Simulation summary

The reaction O-H* + AlMe3 → O-AlMe2* + CH4 (AlMe3 = trimethylaluminium) at a full inhibitor layer of acetic acid (bound by AcOH + OH* → C2H3O2* + H2O; 5.4 per nm²) on a-Al₂O₃ with an OH site density of 7.2 sites/nm² (1.11 nm² cell) was studied in HSE06-D3(BJ)//r2SCAN+rVV10 (remark: not checked against measurements; one patch of a glass that a learned potential made; the reference layer relaxed to a lower form; the slab has a lower form), where its final-state energy with products adsorbed, relative to reactants at infinite separation equals -0.26 eV and its energy of the separated products relative to the separated reactants equals -1.86 eV.
Si(CH₃)₂(OH)* dissociation into Si(CH₃)₂* and OH* on W(110) was studied in rev-vdW-DF2 (remark: not checked against measurements), where its ΔE_r (each adsorbed species calculated separately) equals -0.12 eV.
Within DFT (PBEsol), the band of the N-H stretch of hydrogen-bonded NH2 bonded to Al (3 modes per cell) on AlN(0001) with NH₂ and NH₃ coadsorbed in a 3:1 ratio and occupying all top-layer Al sites (1.0 nm² cell) (remark: the slab has an unscreened polarization field) is found to have an intensity-weighted mean harmonic frequency of 3233 1/cm.
Within hybrid DFT (HSE06), Fe on In's site in bixbyite In2O3 (Ia-3) (on the In site with 6 O neighbours at a mean 2.18 Å, net spin 3 μB at charge +2 and 4 μB at charge +1, in a metastable form at charge +1) (remark: a lower electronic state was found; the host also self-traps holes; such energies were too low in their lab check) is found to have a vertical photoionization energy for hole emission from charge state +2 of 1.48 eV.